formula & space group & theory & volume [Å³/atom] \\
\hline
Eu$_2$Ru$_6$Co$_9$Ga$_2$ & R$\bar{3}$m, #166 & PBE+U & 14.3 \\